{"formula": "β-Si3N4(0001) surface bearing 6.0 OH and 6.0 NH per square nanometer", "case": "ordered monolayer of the silanetriol C18H40O3Si (O-H* + R-Si(OH)3 → O-Si(OH)2R* + H2O, R = octadecyl), Γ = 4 molecules nm⁻², 2/cell", "xc": "rev-vdW-DF2", "remark": "not checked against measurements; the silanes aren't cross-linked", "average reaction energy per adsorbate (uncoated surface and gas as reference, negative = favourable) [eV]": -1.78, "SAM formation energy per area vs the unfunctionalized surface and gas-phase precursor (favorable when negative) [eV/nm²]": -7.1}
{"formula": "HF2⁻ attack on a Si(NH2)3-N(CH3)2 cluster representing SiCN with Si–N bond rupture in aqueous medium", "case": "associative attack at 1 molar etchant, with 3 more water molecules included explicitly", "xc": "ωB97M-V/SMD//B3LYP-D4", "remark": "this method missed its lab check; ωB97M-V's Si-N barriers are far below those from measured etch rates", "Gibbs free energy barrier at 25 °C (largest rise from the reactants or any preceding minimum) [kJ mol⁻¹]": 21.0, "log10 of the Eyring rate constant per bond (s⁻¹) at 25 °C and 1 M etchant": 9.1, "log_10 of the per-bond second-order Eyring rate constant (M⁻¹ s⁻¹) at 25 °C in the dilute limit": 9.1}
{"formula": "aqueous cleavage of the Zn-O bond of Zn(OH)(H2O)2-OGa(OH)2(H2O) (a cluster model of an oxide of In, Ga, Zn or Sn, such as IGZO or ITO) by water", "case": "pure-water hydrolysis, 3 explicit water molecules added", "xc": "ωB97M-V/SMD//B3LYP-D4", "remark": "this method missed its lab check; the metal has fewer neighbors than in many solids, so may react far more easily than its film; the metal may hold too few waters; ωB97M-V's barriers on metals are below measured ones; forms with a further bridge, which can be much lower, were left out", "Gibbs free energy barrier at 25 °C (largest rise from the reactants or any preceding minimum) [kJ mol⁻¹]": 29.4, "log10 of the Eyring rate constant per bond (s⁻¹) in pure water at 25 °C": 7.6}
{"formula": "a-Al2O3 (7.2 OH/nm²)", "case": "MoO2Cl2 adsorbed on a full inhibitor layer of butanoic acid (bound by nPrCOOH + OH* → C4H7O2* + H2O; 4.5 per nm²), surface cell area 1.11 nm²", "xc": "r2SCAN+rVV10", "remark": "one patch of a glass that a learned potential made; the slab has a lower form", "closest approach of the molecule's Mo to any inhibitor H atom [angstrom]": 3.24, "precursor Mo height relative to the top of the undisturbed layer (highest heavy atom) [angstrom]": -0.1, "net QTAIM (Bader) charge of the adsorbed species [e]": -0.01}
{"formula": "a free-standing (110) film of 8 cation layers cut from polar orthorhombic (Pca21) HfO2", "case": "polar axis c, with 1 × (O added as a peroxide) on each face per 36 Å² cell", "xc": "r2SCAN+rVV10", "remark": "not checked against measurements", "average net cation charge from Bader analysis in cation layer 1, counted from the termination with the higher vacuum level [e]": 2.60, "average net cation charge from Bader analysis in cation layer 2, counted from the termination with the higher vacuum level [e]": 2.64, "average net cation charge from Bader analysis in cation layer 3, counted from the termination with the higher vacuum level [e]": 2.67, "average net cation charge from Bader analysis in cation layer 4, counted from the termination with the higher vacuum level [e]": 2.66, "average net cation charge from Bader analysis in cation layer 5, counted from the termination with the higher vacuum level [e]": 2.66, "average net cation charge from Bader analysis in cation layer 6, counted from the termination with the higher vacuum level [e]": 2.66}
{"formula": "Mg/Si co-substituted wurtzite AlN with cation-site fractions of 16.7% Mg and 16.7% Si", "case": "(0001) layer biaxially strained by -1%, one Al32Mg8Si8N48 quasirandom cell, no configurational averaging", "xc": "r2SCAN+rVV10", "effective CN of Al": 3.9, "mean bond length around Al [angstrom]": 1.875, "effective CN of Mg": 3.9, "mean bond length around Mg [angstrom]": 2.016, "effective CN of Si": 3.9, "mean bond length around Si [angstrom]": 1.763}
{"formula": "the gas-phase reaction MoOF4 + cyclo[OSiH2OSiH2OSiH2OSiH2] → MoO(OSiH2OSiH2OSiH2OSiH2F)F3", "case": "second reactant: a molecular model of a siloxane ring of four Si; surface modeled: silica", "xc": "ωB97M-V//ωB97X-D3(BJ) (ωB97X-V for some structures)", "remark": "not checked against measurements", "activation enthalpy at 298 K relative to the separated reactants on the singlet surface [kJ mol⁻¹]": 14.1}
{"formula": "clean Mo(110)", "case": "Mo atom (in C12H11Mo; bonded to H and 9 C, and to 3 Mo of the surface) of reacted Mo(C6H6)2 (split into C12H11Mo (on Mo) and H (on Mo)), areal coverage of 0.89 per square nanometer", "xc": "r2SCAN on r2SCAN+rVV10 geometries", "remark": "other products may be lower", "ground-state Bader charge of Mo [e]": 0.97, "Q_Bader of Mo (final state, incl. core-hole charge) [e]": 0.62, "adsorbate Bader electron gain in the core-hole state (overstates charge transfer)": 0.99}
{"formula": "2H-WSe2", "sg": "P63/mmc", "case": "interstitial H next to interstitial H, 2H polytype, at the measured lattice, charge 0, Ci but nearly C2h symmetry, atom: one of the defect's two H, with 1 H as neighbours", "xc": "r²SCAN", "Einstein wavenumber ν̃_E in the stiffest direction with the remaining atoms held fixed [cm^-1]": 2973, "second-highest vibrational wavenumber from the single-atom partial Hessian (all other atoms frozen) [cm^-1]": 569, "Einstein-oscillator wavenumber ν̃_E for one atom vibrating along its axis of smallest force constant in an otherwise rigid lattice [cm^-1]": 442}
{"formula": "hcp Ru", "sg": "P63/mmc", "case": "Ta migration by the vacancy mechanism, path: the lowest for long-range travel, on Ru's site, paired with a vacancy of Ru", "xc": "GGA-PBEsol", "diffusion barrier [eV]": 2.49}
{"formula": "Cu→Rh substitution (Cu in place of Rh) at the Σ3 (111)[1-10] symmetric tilt GB in CsCl-structure RhAl", "case": "area per solute atom of 0.61 nm²", "xc": "r²SCAN", "remark": "not checked against measurements; the fracture surfaces are metastable", "Rice-Wang ΔW_sep per solute, most favorable free-surface site on either side of the fracture (< 0 embrittling) [eV]": -1.15, "solute-induced change in work of separation, with the solute at its most stable site on either fracture surface [J/m2]": -0.30, "E_seg^FS (substitutional in bulk RhAl → lowest-energy site on either fracture surface, negative = bound) [eV]": -1.71}
{"formula": "gas-phase reaction SbMe2(nPr) → SbMe2 + nPr", "xc": "PBE0-D3(BJ)", "Sb-C bond length to the leaving ligand in the reactant [angstrom]": 2.166, "total Wiberg-Mayer bond order to the leaving ligand": 0.93, "compliance-based force constant of the bond that breaks [N/m]": 201, "net charge on the dissociating ligand in the undissociated reactant from Bader analysis [e]": -0.34, "electronic dissociation energy with fragments kept at their geometries in the reactant [kJ mol⁻¹]": 274}
{"formula": "gaseous ZnH(OiPr)", "case": "name: hydrido(isopropoxo)zinc", "xc": "ωB97X-D3(BJ)", "Hirshfeld charge on Zn [e]": 0.47, "Hirshfeld charge on the terminal H atom bonded to the central Zn [e]": -0.15, "isopropoxide ligand charge (Hirshfeld) [e]": -0.32}
{"formula": "transition state in the aqueous oxidation of the Ge-Sn bond of GeH2(OH)-SnH3 (a cluster model of GeSn) by peracetic acid", "case": "3 further explicit waters, etchant at 1 mol/L, one-step oxidation; at this point: Ge-O forms, Sn-O forms, Ge-Sn breaks and O-O breaks", "xc": "ωB97M-V/SMD//B3LYP-D4", "remark": "probably too high, as this functional overestimates saddles with a long O-O bond", "Ge-Sn WBO (bond to leaving group)": 0.69, "IAO-derived charge of the germanium center [e]": 0.69, "IAO partial charge of the leaving tin atom [e]": 0.62, "Wiberg bond index (WBI) for the incipient Ge–O bond": 0.23}
{"formula": "bare anatase TiO2 (101) slab", "case": "reaction Ti(acac)3* + Hacac(g) → Ti(acac)4* + H* (on O) at a top Ti atom (originally bonded to 5 O), 1.55 nm² supercell", "xc": "rev-vdW-DF2//r2SCAN+rVV10", "remark": "not checked against measurements; a state may be metastable; crowded by its periodic images", "reaction energy of ligand uptake [eV]": -0.63}
{"formula": "a-SiO2 (4.1 OH/nm²)", "case": "reaction [C2H5O]* + MoF6 → F* + [C2H5O]MoF5 at a full inhibitor layer of ethanol (bound by EtOH + OH* → C2H5O* + H2O; 3.4 per nm²), surface cell area 1.45 nm², p = 10 Pa", "xc": "transition-state theory on rev-vdW-DF2//r2SCAN+rVV10", "remark": "not checked against measurements; one patch of a glass that a learned potential made; the slab has a lower form; with estimated vibrations", "log10 of the net turnover frequency in s⁻¹ at 250 °C, neglecting competing reactions": -7.0, "log10 of the net turnover frequency in s⁻¹ at 400 °C, neglecting competing reactions": -5.5, "log10 of the net turnover frequency in s⁻¹ at 550 °C, neglecting competing reactions": -4.5}
{"formula": "amorphous InGaZnO4", "case": "O atom (bonded to 1 Ga and 2 Zn; 3.36 Å from the defect) at interstitial H (charge -1; as a hydroxyl; nearest metals Ga at 2.5 Å, Zn at 2.7 Å, In at 3.0 Å, In at 3.2 Å and Zn at 3.6 Å)", "xc": "HSE06 on r2SCAN geometries", "remark": "such values missed their lab check; a learned potential made the glass; metals trap two of the electrons, and in HSE06 such forms are almost never as stable as charge +1; includes a lasting rearrangement of the glass", "nuclear quadrupole coupling constant C_Q of ¹⁷O [MHz]": -3.10}
{"formula": "gaseous AlMe3(PH3)", "case": "name: trimethyl(phosphine)aluminium", "xc": "binary-encounter-Bethe (BEB) theory on Hartree-Fock orbitals with an ωB97M-V threshold", "remark": "not checked against measurements", "σ_max (total electron-impact ionization) [Å²]": 17.5, "energy of the electron-impact ionisation cross-section maximum [eV]": 66}
{"formula": "clean W(110)", "case": "full inhibitor layer of methoxytrimethylsilane (bound by SiMe3(OMe) → SiC4H11O* + ½ H2), surface cell area 1.48 nm², 2.7 molecules nm⁻²", "xc": "optB88-vdW//r2SCAN+rVV10", "remark": "r2SCAN+rVV10 missed its lab check on layers' densities and losses; a molecule has in effect broken", "layer-averaged reaction energy per molecule [eV]": -1.06, "re-adsorption reaction energy of the least strongly bound molecule [eV]": -1.00}
{"formula": "antiperovskite Y3TlC", "sg": "Pm-3m", "case": "r2SCAN structure", "xc": "HSE", "remark": "its Fermi surface is small, so slight doping could change this greatly", "ballistic conductance per unit area across the (001) plane [×10¹⁵ S/m²]": 0.0235, "ballistic conductance per unit area across the (110) plane [×10¹⁵ S/m²]": 0.0213, "ballistic conductance per unit area across the (111) plane [×10¹⁵ S/m²]": 0.0218}
{"formula": "interstitial B atom beneath the TaSi2(10-12) surface with Si termination", "case": "1.0 B nm⁻², minimum-energy subsurface site no deeper than 2.15 Å", "xc": "rev-vdW-DF2", "remark": "this method missed its lab check on pure metals", "incorporation energy of B with μ_B = E(BH3) − 3/2 E(H2) (gas-phase molecules, negative when exothermic) [eV]": -0.65, "energy relative to adsorbed B [eV]": 0.34}
{"formula": "P4mm BaTiO3(001) slab between two SrO-terminated SrRuO3(001) electrodes held at the same potential", "case": "17 cation planes thick, ending in TiO2, cubic perovskite SrRuO3 strained to fit the film, abrupt single-domain model, with Zr in place of all the outermost cations at its top interface", "xc": "TASK on r2SCAN+rVV10 geometries", "remark": "not checked against measurements; a band edge is near the Fermi level in r2SCAN+rVV10, so carriers may spill into the film; such voltages were far off in lab checks, mostly with the wrong sign", "top-minus-bottom electron barrier asymmetry at D = 0, expressed as a voltage [V]": 0.06}
{"formula": "polar orthorhombic (Pca21) HfO2 with Sn on 6.25% of the cation sites", "case": "(111) film at 0% biaxial strain, one quasi-random Hf30Sn2O64 cell, single domain, axis 1 the long one and 3 along the polarization as counted from fluorite", "xc": "GGA-PBEsol", "remark": "not checked against measurements", "elastic stiffness coefficient c44 (Voigt notation) [GPa]": 91, "elastic stiffness coefficient c55 (Voigt notation) [GPa]": 87, "elastic stiffness coefficient c66 (Voigt notation) [GPa]": 130}
{"formula": "wurtzite AlN in which Be replaces 2.08% of the cations and O replaces 2.08% of the anions", "case": "fully relaxed, single Al47BeN47O SQS, single domain", "xc": "LDA", "remark": "not checked against measurements", "piezoelectric coefficient e33 [C m⁻²]": 1.66, "piezoelectric coefficient e31 [C m⁻²]": -0.63, "piezoelectric coefficient e15 [C m⁻²]": -0.34, "effective piezoelectric stress coefficient e31,f of a clamped film [C m⁻²]": -1.13}